DFT results

bare GaN(10-10), surface Ga atom (bonded to 3 N, and to S of the adsorbate; 0.1 Å above the adsorbate-free surface's top heavy atom) beside reacted EtSH (split into C2H5S (on Ga) and H (on N)), coverage 1.01 per nm² by r²SCAN+rVV10 (remark: other products may be lower) -> min. Ga-N bond distance 1.95 Å, longest Ga–N bond length 1.97 Å, surface–adsorbate Ga–S bond length 2.23 Å